Calculated properties

crystal & space group & case & method & remark & result \\
\hline
NbCo₄Pt & #216 & - & HSE06 & - & net moment 1.15 μB/atom \\
CsScCdCl6 & P312 & - & r2SCAN & doubtful & hole mass (harmonic mean over directions) 6.809 m_e \\
ordered Rb₁.₅KLi₀.₅As & #166 & at the lattice parameters of Rb₃K₂LiSb₂ & HSE06 & - & mean electron mass 0.14 m_e \\
Fe₃Co₂ & #164 & - & BEEF-vdW & - & net moment 2.27 μB/atom \\